According to r2SCAN with a full core hole, an O atom (neighbours Zn at 1.96 Å (which has 4 O), Zn at 1.98 Å (4 O), In at 2.05 Å (4 O); 2.93 Å from the defect) at an O vacancy (charge +2; the missing O was bonded to 1 In and 2 Zn; nearest metals Zn at 1.9 Å, Zn at 2.3 Å, In at 2.4 Å, Zn at 3.3 Å and In at 3.3 Å) in InGaZnO$_{4}$ (amorphous, quench rate = 270 K/ps) (remark: such values missed their lab check; a learned potential made the glass) has an O K-edge onset energy relative to that of the same atom in the defect-free cell of -1.16 eV and a ΔE$_{centroid}$ (O K-edge XAS, relative to the same atom without the defect) of 0.12 eV.